Simulation summary

Crystal & Space group & Case & Theory & Result & observed \\
\hline
HgZnS2 & R3m & at 4 GPa & HSE06@PBE & calculated band-gap energy 1.4 eV & - \\
AlInN₂ & Cm, No. 8 & +0.8% biaxial strain in the (001) plane & HSE06@PBE & calculated direct band gap 2.212 eV & Al0.5In0.5N (alloy, wurtzite, P63mc): optical gap 2.56 eV (film, sputtered on sapphire, degenerate n-type 10^20-10^21 cm-3, Burstein-Moss shifted) \\